{"compound": "zincblende magnesium telluride", "system": "Sn_{Te}, 1/27 substitution", "method": "r2SCAN+D3(BJ)-ATM", "net μ_spin per cell [μ_B]": 2, "max. atomic spin moment ms [μ_B]": 0.605}
{"compound": "Al7P5As2", "space_group": "Cm, monoclinic", "system": "v_{Al}^{×} (site 1 of 7), 42 atoms/cell", "method": "PBEsol+SOC", "remark": "doubtful: the moment doesn't fit the electron count, so bands are partly filled on this k-mesh", "net μ_spin per cell [μ_B]": 2.403, "max. atomic spin moment ms [μ_B]": 0.236, "magnitude of the largest atomic orbital magnetic moment [μ_B]": 0.001}
{"compound": "AgCr4AlS8", "space_group": "F-43m, cubic", "system": "v_{Cr}^{×}, 28 atoms/cell", "method": "SCAN+rVV10", "remark": "not the ground state", "net μ_spin per cell [μ_B]": 18, "max. atomic spin moment ms [μ_B]": 2.983}
{"compound": "Ba3SnO", "space_group": "Imma, orthorhombic", "system": "v_{O}^{×}, 30 atoms/cell", "method": "r2SCAN", "remark": "doubtful: the moment doesn't fit the electron count, so bands are partly filled on this k-mesh", "net μ_spin per cell [μ_B]": 1.127, "max. atomic spin moment ms [μ_B]": 0.029}
{"compound": "1T-platinum disulfide", "system": "Re_{Pt}, 1/9 substitution", "method": "r2SCAN", "net μ_spin per cell [μ_B]": 2.999, "max. atomic spin moment ms [μ_B]": 2.263}
{"compound": "wolframite-type scandium tantalate", "space_group": "P2/c, monoclinic", "system": "Pt_{Sc}, 25% Pt doping", "method": "r2SCAN+D3(BJ)-ATM", "net μ_spin per cell [μ_B]": 1, "max. atomic spin moment ms [μ_B]": 0.564}
{"compound": "Cs2BrClF2", "space_group": "I4mm, tetragonal", "system": "v_{Cs}^{×} (site 1 of 2), 30 atoms/cell", "method": "r2SCAN", "net μ_spin per cell [μ_B]": 1, "max. atomic spin moment ms [μ_B]": 0.079}
{"compound": "SrAl2Se4", "space_group": "Cccm, orthorhombic", "system": "Sn_{Al}, 1/16 substitution", "method": "PBEsol", "net μ_spin per cell [μ_B]": 1, "max. atomic spin moment ms [μ_B]": 0.167}
{"compound": "2H-WTe2", "space_group": "P63/mmc", "system": "Zn substituting for W, 1 in 8", "method": "PBEsol", "remark": "doubtful: the moment doesn't fit the electron count, so bands are partly filled on this k-mesh", "net μ_spin per cell [μ_B]": 1.781, "max. atomic spin moment ms [μ_B]": 0.558}
{"compound": "Ni2SiO4", "space_group": "Fd-3m", "system": "Na substituting for Si, 1 in 8", "method": "PBEsol", "net μ_spin per cell [μ_B]": 29, "max. atomic spin moment ms [μ_B]": 1.571}
{"compound": "ordered Hf0.5Zr0.5O2", "space_group": "I4_1/a, tetragonal", "system": "v_{Zr}^{×}, 24 atoms/cell", "method": "LDA", "net μ_spin per cell [μ_B]": 4, "max. atomic spin moment ms [μ_B]": 0.667}
{"compound": "InAsS4", "space_group": "I-4, tetragonal", "system": "Ru_{As}, 1/5 substitution", "method": "rSCAN", "net μ_spin per cell [μ_B]": 1, "max. atomic spin moment ms [μ_B]": 0.495}
{"compound": "tavorite LiFeSO4F", "system": "Nb_{S}, 1/4 substitution", "method": "PBEsol", "remark": "doubtful", "net μ_spin per cell [μ_B]": 0.104, "max. atomic spin moment ms [μ_B]": 3.557}
{"compound": "Ba2YFe3O8", "space_group": "P4/mmm, tetragonal", "system": "Br_{O} (site 1 of 3), 12.5% Br doping", "method": "HSE06", "remark": "not the ground state", "net μ_spin per cell [μ_B]": 14, "max. atomic spin moment ms [μ_B]": 3.969}
{"compound": "MgVO3", "space_group": "Cmcm, orthorhombic", "system": "Bi_{V}, 1/8 substitution", "method": "r2SCAN", "net μ_spin per cell [μ_B]": 6, "max. atomic spin moment ms [μ_B]": 0.809}
{"compound": "SrMgS2O8", "space_group": "R-3", "system": "F substituting for O (3-fold site), 1 in 24", "method": "r2SCAN", "net μ_spin per cell [μ_B]": 1, "max. atomic spin moment ms [μ_B]": 0.165}
{"compound": "PdCl2 (palladium(II) chloride)", "system": "v_{Cl}^{×} in a sheet, 36 atoms/cell", "method": "PBEsol", "net μ_spin per cell [μ_B]": 1, "max. atomic spin moment ms [μ_B]": 0.467}
{"compound": "SrLu2O4 (strontium lutetium oxide)", "space_group": "Fddd, orthorhombic", "system": "K_{Sr}, 1/4 substitution", "method": "PBEsol", "remark": "doubtful: it relaxed to a cell whose proportions differ from the given one's by over 8%", "net μ_spin per cell [μ_B]": 0.997, "max. atomic spin moment ms [μ_B]": 0.098}
{"compound": "α-silver gallium oxide", "system": "Cr_{Ga}, 25% Cr doping", "method": "mBJ", "net μ_spin per cell [μ_B]": 3, "max. atomic spin moment ms [μ_B]": 2.764}
{"compound": "Rb4CdP2", "space_group": "R-3m, rhombohedral", "system": "Si_{P}, 1/8 substitution", "method": "HSE06", "net μ_spin per cell [μ_B]": 1, "max. atomic spin moment ms [μ_B]": 0.192}
{"compound": "IrS2O8", "space_group": "C2/m, monoclinic", "system": "N_{O} (site 1 of 3), 1/24 substitution", "method": "r2SCAN+D3(BJ)-ATM", "net μ_spin per cell [μ_B]": 4, "max. atomic spin moment ms [μ_B]": 0.631}
{"compound": "FrCuCl3", "space_group": "C2/c, monoclinic", "system": "O_{Cl} (5-fold site), 1/18 substitution", "method": "PBEsol", "net μ_spin per cell [μ_B]": 4.999, "max. atomic spin moment ms [μ_B]": 0.507}
{"compound": "wolframite-type InVO4", "space_group": "P2/c", "system": "Al substituting for V, 1 in 4", "method": "PBEsol+U", "net μ_spin per cell [μ_B]": 2, "max. atomic spin moment ms [μ_B]": 0.561}
{"compound": "chalcopyrite copper gallium diselenide", "system": "Hf_{Cu}, 1/8 substitution", "method": "PBEsol", "remark": "doubtful: the moment doesn't fit the electron count, so bands are partly filled on this k-mesh", "net μ_spin per cell [μ_B]": 1.144, "max. atomic spin moment ms [μ_B]": 0.283}
{"compound": "CsPbInCl6", "space_group": "P312, trigonal", "system": "Sn_{In}, 25% Sn doping", "method": "PBEsol", "net μ_spin per cell [μ_B]": 1, "max. atomic spin moment ms [μ_B]": 0.282}
{"compound": "GaS", "space_group": "R-3m", "system": "Ti substituting for Ga, 12.5% Ti", "method": "optB86b-vdW", "net μ_spin per cell [μ_B]": 1, "max. atomic spin moment ms [μ_B]": 0.754}
{"compound": "CoCrO4 (cobalt chromate)", "space_group": "C2/c, monoclinic", "system": "Nb_{Cr}, 1/6 substitution", "method": "r2SCAN", "net μ_spin per cell [μ_B]": 19, "max. atomic spin moment ms [μ_B]": 2.707}
{"compound": "Y3SbO7", "space_group": "Cmcm", "system": "Ge substituting for Sb, 1 in 4", "method": "r2SCAN", "net μ_spin per cell [μ_B]": 1, "max. atomic spin moment ms [μ_B]": 0.178}
{"compound": "TiVO4", "space_group": "P-1", "system": "S substituting for O (site 3 of 4), 1 in 24", "method": "PBEsol", "net μ_spin per cell [μ_B]": 6, "max. atomic spin moment ms [μ_B]": 0.730}
{"compound": "chalcopyrite copper aluminum diselenide", "system": "Pd_{Cu}, 1/16 substitution", "method": "PBEsol", "remark": "doubtful: the moment doesn't fit the electron count, so bands are partly filled on this k-mesh", "net μ_spin per cell [μ_B]": 0.773, "max. atomic spin moment ms [μ_B]": 0.291}
{"compound": "K2MgCl2I2", "space_group": "I4/mmm, tetragonal", "system": "v_{Mg}^{×}, 35 atoms/cell", "method": "r2SCAN+D4", "net μ_spin per cell [μ_B]": 1.99, "max. atomic spin moment ms [μ_B]": 0.450}
{"compound": "LiCuAl2Se4", "space_group": "I-42m, tetragonal", "system": "v_{Cu}^{×}, 32 atoms/cell", "method": "r2SCAN", "remark": "doubtful", "net μ_spin per cell [μ_B]": 0.999}